## ordered Mg₀.₅Cd₀.₅O [R3̄m, #166], under biaxial strain of +2% in the (0001) plane
PBEsol on HSE06 bands + spin-orbit coupling results
electron mobility at 300 K (mean over directions): 306.9 cm²/(V s)
electron mobility at 300 K (in the strained plane, on average): 291.6 cm²/(V s)
electron mobility at 300 K (normal to the strained plane): 337.5 cm²/(V s)